First-principles data

formula; space group; case; functional; remark; formation energy [eV]
Ca₅Ga₂In; Fmmm; neutral Ca_In center, 32-atom cell, chemical potentials of the pure elements; HSE; doubtful: it includes the strain energy of another functional's geometry; 2.38
AuIn₄Pd; P4/mmm; neutral Bᵢ center, 24-atom cell, chemical potentials of the pure elements; r2SCAN-L; doubtful: it includes the strain energy of another functional's geometry; 2.87
K4CdBi2; R-3m; neutral Cd vacancy, 28-atom cell, from the pure elements; r²SCAN; -; 1.18
CuF₅PdRb; Imma; neutral V_Pd center, 32-atom cell, chemical potentials of the pure elements; HSE; doubtful: it includes the strain energy of another functional's geometry; 3.56